DFT results

We ran PBEsol on HSE06 geometries on C on Si's site next to a vacancy of Si in diamond cubic Si [Fd-3m] (charge -1, spin 1/2, about Cs symmetry, nucleus: Si with 4 Si at 2.35 to 2.36 Å, 3.81 Å from the atom with the most spin, mean of 2 alike) and found that its net spin on the atom (in its Voronoi cell) is 0.036 electrons.
We ran DD-PBE0 on HSE06 geometries on a N–N defect pair (N(i)–N(i)) in m-hafnium(IV) oxide (charge +1, spin 1/2, about C1 symmetry, nucleus: Hf with 7 O at 2.04 to 2.52 Å and 2 N at 2.12 to 2.64 Å, 2.12 Å from the atom with the most spin) (remark: this charge is never the stable one) and found that its net spin on the atom (in its Voronoi cell) is 0.013 electrons.
When a Ge–H defect pair (Ge(Si)–H(i)) in 4H-carborundum (4H polytype, charge 0, spin 1/2, on the quasi-cubic site of Si, about Cs symmetry, nucleus: Si with 4 C at 1.89 to 1.91 Å and 1 H at 1.93 Å, 1.93 Å from the atom with the most spin) is calculated with DD-PBE0 on HSE06 geometries (remark: this charge is never the stable one), the net spin on the atom (in its Voronoi cell) is 0.016 electrons.
When B on Si's site next to a vacancy of O in alpha-quartz SiO2 [P3221] (charge 0, spin 1/2, about C1 symmetry, nucleus: Si with 3 O at 1.62 to 1.63 Å, with the most spin) is calculated with HSE06, the net spin on the atom (in its Voronoi cell) is 0.702 electrons, the net s spin on the atom (in its PAW sphere) is 0.127 electrons, the net p spin on the atom (in its PAW sphere) is 0.163 electrons and the net d spin on the atom (in its PAW sphere) is 0.020 electrons.
When As on the Si site (As(Si)) in β-trisilicon tetranitride (charge -2, spin 1/2, about C1 symmetry, nucleus: Si with 4 N at 1.64 to 1.78 Å, 3.54 Å from the atom with the most spin) is calculated with DD-PBE0 on HSE06 geometries (remark: this charge is never the stable one), the net spin on the atom (in its Voronoi cell) is 0.014 electrons.